Simulation summary

ordered Sr<sub>0.25</sub>Ca<sub>0.75</sub>S (P4/mmm), ε_[110] = -0.75%, uniaxial / BEEF-vdW / theoretical band gap: 2.62 eV
HfZrRh<sub>2</sub>As<sub>2</sub> (R3m) / evGW0@r2SCAN / theoretical band gap: 1.32 eV
CaRhSi (P4/nmm) / r2SCAN+SOC / theoretical band gap: 0.00 eV
HfCu<sub>2</sub>In (Fm-3m) / rSCAN / theoretical band gap: 0.00 eV
Li2AlIrO4 (P2/m), +2% biaxial strain in the (100) plane, other dimensions held / DFT-LDA / theoretical band gap: 1.27 eV
Cu3Ga2Al (P4/mmm) / SCAN / theoretical band gap: 0.00 eV
VMo (P4/nmm), SL with (m, n) = (2, 2) / HSE / theoretical band gap: 0.00 eV
MgHgBeS<sub>3</sub> (Imm2), biaxially strained by -4.5% in the (001) plane / GGA-PBEsol / theoretical band gap: 1.44 eV
Zn<sub>2</sub>Cd<sub>2</sub>Se<sub>3</sub>Te (Pm) / GW (G0W0@r2SCAN) / theoretical band gap: 1.25 eV
TiAu<sub>5</sub> (Cmmm), under 20 GPa / HSE / theoretical band gap: 0.00 eV
Bi<sub>2</sub>Se<sub>5</sub> (Fdd2) / r²SCAN / theoretical band gap: 0.57 eV
ordered Rb<sub>2</sub>Se<sub>0.5</sub>Te<sub>0.5</sub> (P4/mmm) / HSE / theoretical band gap: 2.62 eV